At the DFT-PBEsol level, the (001) surface of orthorhombic WTi$_2$Si$_6$ [#21] (film 19.4 angstroms in thickness) shows a N(E) within ~0.2 eV of E$_F$ of 0.516 states/eV per atom.

According to PBE+D3(BJ), a free-standing 2D crystal of rhombohedral TaS$_2$ [#166] (3-layer) has a N(E) within ~0.2 eV of E$_F$ of 0.485 states/eV per atom.

According to LDA (VWN), a free-standing 2D crystal of orthorhombic ReMoS$_4$ [#59] (2-layer) has a N(E) within ~0.2 eV of E$_F$ of 0.455 states/eV per atom.

According to DFT (LDA), Ti [Fm-3m] has a N(E) within ~0.2 eV of E$_F$ of 1.577 states/eV per atom and a Fermi velocity averaged over the Fermi surface of 3.781 10⁵ m/s.

At the DFT-PBEsol level, the (110) surface of TaMo [Pm-3m] (4.5 Å film) shows a N(E) within ~0.2 eV of E$_F$ of 1.323 states/eV per atom.

At the DFT-PBEsol level, hexagonal Hf$_3$Sb [#194] shows a N(E) within ~0.2 eV of E$_F$ of 1.202 states/eV per atom.

At the PBE+D3(BJ) level, tetragonal AlPd$_5$I$_2$ [#139] shows a N(E) within ~0.2 eV of E$_F$ of 0.404 states/eV per atom.

At the LDA (VWN) level, a (100)-oriented film of NiPd (roughly 13 Å in thickness, corresponding to a {111} face of the cubic parent) shows a N(E) within ~0.2 eV of E$_F$ of 1.687 states/eV per atom, a spin polarisation near the Fermi level of -75.37 % and a highest spin moment of any atom of 0.844 Bohr magnetons.

According to DFT-r2SCAN, BaAu2PbO4 [C2/m] (remark: doubtful) has a N(E) within ~0.2 eV of E$_F$ of 0.109 states/eV per atom.

According to WC, the (11-20) surface of rhombohedral CoIr [#166] (film 8.0 angstroms in thickness) (remark: not the ground state) has a N(E) within ~0.2 eV of E$_F$ of 1.474 states/eV per atom, a spin polarisation near the Fermi level of -15.31 % and a highest spin moment of any atom of 1.802 Bohr magnetons.

At the DFT-PBEsol level, the (100) surface of orthorhombic NiCo$_2$Si$_6$ [#71] (film 3.8 angstroms in thickness) shows a N(E) within ~0.2 eV of E$_F$ of 0.534 states/eV per atom.

According to r2SCAN+D3(BJ), hexagonal Ga$_2$La [#191] has a N(E) within ~0.2 eV of E$_F$ of 0.455 states/eV per atom and a Fermi velocity averaged over the Fermi surface of 5.314 10⁵ m/s.

At the DFT-PBE level, the (010) surface of orthorhombic MoGeO$_4$ [#65] (film 6.7 angstroms in thickness) (remark: not the ground state) shows a N(E) within ~0.2 eV of E$_F$ of 0.377 states/eV per atom, a spin polarisation near the Fermi level of 52.28 % and a highest spin moment of any atom of 1.324 Bohr magnetons.

At the DFT-r2SCAN level, the (10-10) surface of trigonal Ti$_2$ZrN$_3$ [#164] (film 10.6 angstroms in thickness) shows a N(E) within ~0.2 eV of E$_F$ of 0.438 states/eV per atom.

At the DFT (LDA) level, the (10-10) surface of ZrN [P63/mmc] (8.2 Å film) shows a N(E) within ~0.2 eV of E$_F$ of 0.386 states/eV per atom.

According to PBE+D3(BJ), monoclinic Sn$_2$Pb$_2$S$_3$Se$_3$ [#12] has a N(E) within ~0.2 eV of E$_F$ of 0.452 states/eV per atom.

According to DFT-PBEsol, tetragonal Zr$_2$N [#136] has a N(E) within ~0.2 eV of E$_F$ of 0.514 states/eV per atom.

According to DFT-PBE, the (100) surface of orthorhombic TiNbO$_4$ [#65] (film 10.0 angstroms in thickness) has a N(E) within ~0.2 eV of E$_F$ of 0.451 states/eV per atom.

According to DFT-r2SCAN, the (010) surface of orthorhombic Zr$_2$HfN$_3$ [#71] (film 6.8 angstroms in thickness) has a N(E) within ~0.2 eV of E$_F$ of 0.311 states/eV per atom.

According to DFT-PBEsol, the (001) surface of face-centered tetragonal In (film 4.6 angstroms in thickness) (remark: doubtful) has a N(E) within ~0.2 eV of E$_F$ of 0.810 states/eV per atom.

At the DFT (LDA) level, the (111) surface of fluorite-type AuAl$_2$ (film 6.9 angstroms in thickness) shows a N(E) within ~0.2 eV of E$_F$ of 0.610 states/eV per atom.

At the DFT-PBEsol level, the (110) surface of tetragonal Ru$_2$VTa [#123] (film 6.2 angstroms in thickness) shows a N(E) within ~0.2 eV of E$_F$ of 1.045 states/eV per atom.

According to PBE+rVV10L, the (100) surface of AuCu2Sn [Ama2] (4.3 Å film) has a N(E) within ~0.2 eV of E$_F$ of 0.401 states/eV per atom.

According to DFT-PBEsol, the (010) surface of Sn2GeSi [Cm] (8.2 Å film) (remark: doubtful) has a N(E) within ~0.2 eV of E$_F$ of 0.514 states/eV per atom.

At the optB88-vdW level, the (100) surface of monoclinic InAg$_3$ [#12] (film 15.1 angstroms in thickness) shows a N(E) within ~0.2 eV of E$_F$ of 0.298 states/eV per atom.

At the WC level, the (001) surface of rock-salt LaP [Fm-3m] (12.1 Å film) (remark: doubtful) shows a N(E) within ~0.2 eV of E$_F$ of 0.052 states/eV per atom.

According to DFT-r2SCAN, a free-standing 2D crystal of orthorhombic MoWTe$_4$ [#31] (2-layer) has a N(E) within ~0.2 eV of E$_F$ of 0.179 states/eV per atom.

At the optB88-vdW level, a (0001)-oriented film of Ni$_2$Co (roughly 12 Å in thickness, a {111} face of the cubic parent, outermost nickel substituted with platinum) shows a N(E) within ~0.2 eV of E$_F$ of 1.129 states/eV per atom, a spin polarisation near the Fermi level of -69.99 % and a highest spin moment of any atom of 1.751 Bohr magnetons.

According to DFT-PBEsol, a (010)-oriented film of Sn$_2$CuAu (film thickness ca. 11 Å, {0001} surface in the underlying hexagonal setting, Pb substitution at the outermost Sn positions) has a N(E) within ~0.2 eV of E$_F$ of 0.543 states/eV per atom.

According to DFT-PBE, the (100) surface of orthorhombic NiPdGeSi [#31] (film 6.7 angstroms in thickness) has a N(E) within ~0.2 eV of E$_F$ of 0.414 states/eV per atom.

At the RPBE level, the (100) surface of orthorhombic NiZrGe$_2$ [#31] (film 7.8 angstroms in thickness) shows a N(E) within ~0.2 eV of E$_F$ of 0.460 states/eV per atom.

At the DFT-PBEsol level, cubic AlPdLi$_2$ [#216] shows a N(E) within ~0.2 eV of E$_F$ of 0.376 states/eV per atom and a Fermi velocity averaged over the Fermi surface of 8.342 10⁵ m/s.